| Formula | Symmetry | Case | Functional | Remark | Result |
|---|---|---|---|---|---|
| Ag-Cu-Ga compound AgCuGa4 | P4/mmm | - | HSE06 | - | density of states within about 0.2 eV of the Fermi level 0.245 states/eV per atom |
| FeCoZn | - | (110) film, about 10 Å thick | PBEsol | - | density of states within about 0.2 eV of the Fermi level 0.732 states/eV per atom; spin polarisation near the Fermi level -36.99 %; largest spin moment on one atom 2.611 μB |
| Li-Nd-Bi compound Li3NdBi2 | P-3m1 | - | r2SCAN | - | density of states within about 0.2 eV of the Fermi level 1.118 states/eV per atom; spin polarisation near the Fermi level 80.68 %; largest spin moment on one atom 3.102 μB |
| Ba2SrZn2Ga2 | R-3m | (11-20) surface, 11.2 Å film | HSE06 | - | density of states within about 0.2 eV of the Fermi level 0.653 states/eV per atom |
| Cu-Al compound Cu3Al | P3m1 | (11-20) surface, 6.6 Å thick layer | HSE06 | - | density of states within about 0.2 eV of the Fermi level 0.175 states/eV per atom |
| CaNi2In2 | C2/m | (010) surface, 7.9 Å film | PBEsol | - | density of states within about 0.2 eV of the Fermi level 0.692 states/eV per atom |
| ordered Hf0.75Ti0.25Te2 | R-3m | free-standing 2D crystal, 2-layer stack | MS-B86bl | doubtful | density of states within about 0.2 eV of the Fermi level 0.231 states/eV per atom |
| V3B2 (vanadium boride) | P4/mbm | (100) surface, 8.5 Å thick layer | PBEsol | - | density of states within about 0.2 eV of the Fermi level 0.692 states/eV per atom |
| YAg2Al | Fm-3m | (110) surface, 7.1 Å film | PBEsol | - | density of states within about 0.2 eV of the Fermi level 0.598 states/eV per atom |
| Rh-Ni-Al compound Rh3NiAl6 | P3m1 | (11-20) surface, 6.2 Å thick layer | PBEsol | - | density of states within about 0.2 eV of the Fermi level 0.545 states/eV per atom |
| Ni3AuZn2 | P4/mmm | (110) surface, 4.0 Å film | r2SCAN | - | density of states within about 0.2 eV of the Fermi level 0.618 states/eV per atom |
| MgNiSi (magnesium nickel silicide) | Pnma | (010) surface, 4.0 Å thick layer | TM | - | density of states within about 0.2 eV of the Fermi level 0.499 states/eV per atom |
| lanthanum platinum borocarbide | I4/mmm | (100) surface, 9.6 Å thick layer | LDA | - | density of states within about 0.2 eV of the Fermi level 0.402 states/eV per atom |
| VRuCoGa | F-43m | (110) surface, 4.1 Å film | LDA | - | density of states within about 0.2 eV of the Fermi level 0.792 states/eV per atom; largest spin moment on one atom 0.000 μB |
| Ti-Ru-Au compound Ti2RuAu | P4/mmm | (110) surface, 8.6 Å thick layer | r2SCAN | - | density of states within about 0.2 eV of the Fermi level 0.932 states/eV per atom |
| Ti-Fe-Rh compound Ti3FeRh2 | P4/mmm | (101) surface, 5.6 Å thick layer | HSE06 | doubtful | density of states within about 0.2 eV of the Fermi level 0.352 states/eV per atom |
| Zr-Rh-Au-Al compound Zr3Rh2AuAl3 | P-62m | (10-10) surface, 18.8 Å thick layer | r2SCAN | - | density of states within about 0.2 eV of the Fermi level 0.499 states/eV per atom |
| Sc-Ru-Ni-Sn compound Sc3Ru2NiSn3 | - | slab cut parallel to the (10-10) plane, ca. 13 Å thick, in the ordered crystal's own setting | HISS+SOC | - | density of states within about 0.2 eV of the Fermi level 0.583 states/eV per atom |
| Cu-Sn compound CuSn4 | P4/nbm | - | LDA | - | density of states within about 0.2 eV of the Fermi level 0.401 states/eV per atom |
| Ag4Cu | P4/nmm | - | HSE06 | - | density of states within about 0.2 eV of the Fermi level 0.236 states/eV per atom |
| Ca4Sn2N (calcium tin nitride) | - | slab cut parallel to the (001) plane, about 7 Å thick, orientation given in the ordered crystal's axes, with strontium in place of the outermost calcium | HSE06 | - | density of states within about 0.2 eV of the Fermi level 0.409 states/eV per atom |
| Ti-Pt-Ni-Al compound Ti2PtNiAl2 | P-6m2 | (11-20) surface, 6.5 Å thick layer | HISS | - | density of states within about 0.2 eV of the Fermi level 0.677 states/eV per atom |
| RhMn3Te8 (rhodium manganese telluride) | R-3m | free-standing 2D crystal, 2-layer stack | HSE06 | - | density of states within about 0.2 eV of the Fermi level 0.298 states/eV per atom; spin polarisation near the Fermi level 53.23 %; largest spin moment on one atom 3.922 μB |
| ZrTa2WC4 | - | (11-20) film, about 8 Å thick, with V for the outermost Ta | r2SCAN | - | density of states within about 0.2 eV of the Fermi level 0.363 states/eV per atom |
| ScAlGe (scandium aluminum germanide) | - | slab cut parallel to the (100) plane, ca. 8 Å thick, in the ordered crystal's own setting | SCAN+rVV10 | - | density of states within about 0.2 eV of the Fermi level 0.457 states/eV per atom |
| ordered PtGe0.5Si0.5 | Pmma | - | PBEsol | - | density of states within about 0.2 eV of the Fermi level 0.169 states/eV per atom |
| Hf4AlP (hafnium aluminum phosphide) | I422 | - | PBEsol | - | density of states within about 0.2 eV of the Fermi level 0.415 states/eV per atom; shear modulus (Hill average) 91.77 GPa; Young's modulus (Hill average) 225.8 GPa; elastic constant C11 233.5 GPa; elastic constant C12 92.40 GPa; elastic constant C13 83.40 GPa |
| W-Pt-Ni compound WPt3Ni | - | slab cut parallel to the (010) plane, ca. 14 Å thick, in the ordered crystal's own setting | TASK | - | density of states within about 0.2 eV of the Fermi level 0.806 states/eV per atom |
| Nb3N2 (niobium nitride) | R-3c | (10-11) surface, 8.7 Å thick layer | HISS | - | density of states within about 0.2 eV of the Fermi level 0.203 states/eV per atom |
| Ni6In2C (nickel indium carbide) | Fm-3m | (111) surface, 8.6 Å thick layer | LDA | - | density of states within about 0.2 eV of the Fermi level 0.575 states/eV per atom |
| Mg-Ni-In compound Mg3Ni2In2 | R-3m | - | HSE06 | - | density of states within about 0.2 eV of the Fermi level 0.250 states/eV per atom |
| Ti-Ni compound TiNi8 | I4/mmm | (100) surface, 14.9 Å thick layer | r2SCAN | - | density of states within about 0.2 eV of the Fermi level 0.896 states/eV per atom; spin polarisation near the Fermi level -64.85 %; largest spin moment on one atom 0.959 μB |